Formula, Symmetry, Case, Functional, Remark, Result
Ca2Ta2O7, Fd-3m, "Ag substituting for Ta, 1 in 8", PET-OMat-S (machine-learned potential), -, substitution energy E_sub 12.0 eV
CsCl-type LuCd, -, "(110) facet, 10.2 Å film", r2SCAN meta-GGA, -, DOS near E_F (about ±0.2 eV) 1.025 states/eV per atom
CaLa2Te3, P-3m1, "neutral La_{i} center, 24-atom cell", HSE06 hybrid DFT, -, DOS near E_F (about ±0.4 eV) 0.449 states/eV per atom
InP, -, "(100) film, about 14 Å thick, with Sb for the outermost P", HISS, -, computed band gap 1.0 eV
AgInSe2, R3m, "(11-20) facet, 6.5 Å film", r2SCAN+D3(BJ), -, EA 4.6 eV
Ta2Mo5, R-3m, "(10-11) surface, 7.6 Å film", HSE12s, -, work function Φ 4.0 eV
Ge2Si3, C2/c, "(001) facet, 15.5 Å film, hydrogen-capped", r2SCAN meta-GGA, -, ionization potential (IP) 4.7 eV
Ca3PdNi, P21/m, "(010) facet, 4.2 Å film", PET-OMat-S (machine-learned potential), -, γ_surf 0.6 J/m²
HfMoSb4, Cm, "neutral Mo_{Hf} center, 48-atom cell", r2SCAN meta-GGA, -, average outward breathing displacement of the defect's nearest neighbours -0.076 angstrom; maximum displacement of a host atom from its unrelaxed position 0.109 angstrom
PtOF2, Pca21, -, rVV10, -, effective mass of electrons 2.56 m_0
Ba2Pd3AgSb4, P-4m2, "neutral H interstitial, 30-atom cell, from the pure elements", DFT (PBEsol), -, ΔE_f 0.1 eV
triclinic CaGe2O5, -, "Nb_{Ca} center, 16.7% Nb", r2SCAN meta-GGA, "doubtful: the moment doesn't fit the electron count, so bands are partly filled on this k-mesh", computed maximum gap around the Fermi energy 2.276 eV; computed HOMO-LUMO gap 0.000 eV
Zn5S2SeTe2, Cm, -, HSE06 hybrid DFT, -, lattice constant a 13.55 angstrom; b-axis lattice constant 4.084 angstrom; c-axis length 9.975 angstrom
eldfellite (NaFeS2O8), -, "Co_{Fe} center, 1 in 4", r2SCAN+rVV10, not the ground state; doubtful: it includes the strain energy of another functional's geometry, substitution energy E_sub 1.5 eV
Hf2Pt2Se3Te5, P1, "Fe_{Pt} center (site 2 of 2), 1 in 4", PBEsol+DMFT, -, largest local d moment surviving at long times in the paramagnet 1.496 μB; largest instantaneous d-shell moment m_inst 2.078 μB
Pd2CuAl4, P4/mmm, "Ge_{Al} center, 1 in 16", DFT (PBEsol), -, substitution energy E_sub 0.8 eV
moncheite (PtTe2), -, "Hf_{Pt} center, 1 in 9", r2SCAN meta-GGA, -, DOS near E_F (about ±0.4 eV) 0.348 states/eV per atom
SrCaHgP2, Cmc21, -, r2SCAN meta-GGA, -, lattice constant a 4.261 angstrom; b-axis lattice constant 16.84 angstrom; c-axis length 6.930 angstrom
Ti6GeSi2, P31m, "Hf_{Ti} center (11-fold site), 1 in 18", HISS, -, DOS near E_F (about ±0.4 eV) 0.404 states/eV per atom
Tl2AlF5, Cmcm, "Pb_{Tl} center, 1 in 8", r2SCAN+rVV10, -, net spin magnetization integrated over the cell 1 μB; maximum atom-resolved spin moment 0.173 μB
Ni2AgSn, Ama2, "(100) facet, 4.4 Å film", HSE06 hybrid DFT, -, work function Φ 4.5 eV
fluorite-type NiSi2, -, "vanadium-on-Si substitution, 6.25% V", DFT-LDA, -, DOS near E_F (about ±0.4 eV) 0.399 states/eV per atom
Mn5FeCo6, Cmmm, "(010) surface, 6.0 Å film", r2SCAN+rVV10, -, work function Φ 4.5 eV
ZrAuIn, P63/mmc, -, HSE06 hybrid DFT, doubtful: it includes the strain energy of another functional's geometry, formation energy per atom -0.5 eV/atom
TiNb3CN3, R3m, "(11-20) facet, 4.6 Å film", r2SCAN+SOC, doubtful: it includes the strain energy of another functional's geometry, γ_surf 2.8 J/m²
WMoS3Se, Pm, -, rev-vdW-DF2, doubtful, effective mass of electrons 0.61 m_0
Ti2WCu, P4/mmm, "neutral O_{i} center, 32-atom cell, from the pure elements", r2SCAN meta-GGA, -, ΔE_f -3.9 eV
V2RhPd2, I4/mmm, -, PET-OMat-S (machine-learned potential), -, formation energy per atom -0.3 eV/atom
Mg3RhAl3Si2, P-62m, "(10-10) facet, 17.4 Å film", r2SCAN+SOC, -, work function Φ 4.0 eV
CrIr2Rh, I-4m2, "neutral Cr_{Rh} center, 32-atom cell", HSE06 hybrid DFT, doubtful, net spin magnetization integrated over the cell 23.36 μB
CoPtF6, R-3, "Cr substituting for Co, 1 in 4", HSE06 hybrid DFT, doubtful: it includes the strain energy of another functional's geometry, substitution energy E_sub -0.6 eV
ZnGa2SnO6, P-3m1, "neutral Sn_{Ga} center, 40-atom cell, from the pure elements", SevenNet-0 (machine-learned potential), -, ΔE_f 1.7 eV